Crystal, Symmetry, Case, Theory, Remark, Result
antifluorite Mg2Sn (111) surface, -, film 3.9 angstroms in thickness, PBE, -, valence band maximum below the vacuum level 3.7 eV
MgSnAs2, R3m, "(11-20) surface, 8.6 Å film", PBE, -, electron affinity χ 4.5 eV
HfWN2, P-6m2, "(11-20) surface, 7.3 Å film", LDA, -, density of electronic states g(E) within roughly 0.2 eV on either side of the Fermi level 0.549 states/eV per atom
InSbTe3, R3m, "sheet, 1 layer", PET-OMat-S (machine-learned potential), doubtful: it includes the strain energy of another functional's geometry, formation energy per atom -0.2 eV atom⁻¹
B2PAs, P-4m2, "neutral B vacancy, 32-atom cell", SCAN, "doubtful: the moment doesn't fit the electron count, so bands are partly filled on this k-mesh", total spin moment m_s of the cell 1.678 μB; maximum local spin moment 0.166 μB
Bi3SbTe6, No. 160, "Bi-site Hf (HfBi) (site 2 of 3), 1/12 substitution", LDA, -, calculated widest gap in the density of states around E_F 0.391 eV; calculated occupied-unoccupied gap 0.000 eV
In2CS, No. 160, "In-site Si (SiIn) (4-fold site), 1/26 substitution", PBE, -, lattice parameter a 3.836 Å; unit-cell parameter c 20.12 Å; average distance from the impurity site to its closest neighbour 1.802 Å; lattice volume change on a per-atom basis -0.885 %
AlIn2Ga2P3As2, No. 8, -, PBE+D3(BJ), doubtful: it includes the strain energy of another functional's geometry, alloy formation enthalpy from the Cm parent compounds In3Ga2P3As2 and Al3Ga2P3As2 4.804 meV atom⁻¹
high-temperature tetragonal NbPO5, -, -, PBE, -, formation energy per atom -2.5 eV atom⁻¹
ZrPtGe2, No. 31, -, PET-MAD-S 1.6 (machine-learned potential), -, bulk modulus B_0 111 GPa
Sn2GeSiO8, Pmmm, "neutral Ge-on-Sn antisite (site 1 of 2), 24-atom cell", PBE, -, average nearest-neighbor outward relaxation at the defect site -0.094 Å; maximum change in position of a host atom 0.128 Å
Pt2Ga3 (0001) surface, No. 164, film 10.5 angstroms in thickness, PET-OMAD-S (machine-learned potential), -, surface formation energy 1.1 J m⁻²
WMoSe4, No. 59, "two-dimensional crystal, 2 monolayers", PBE+D3(BJ), -, m_h* (harmonic average over directions) 1.240 m₀
MgSn5O6, No. 25, -, HSE06@PBE, -, calculated lowest direct bandgap 2.175 eV
TaWMo2Si8, Cmm2, "(010) surface, 7.9 Å film", r2SCAN+rVV10, -, workfunction 4.5 eV
MoTaV2O8, No. 8, -, PBE, -, net magnetic moment μ 0.4 μ_B/atom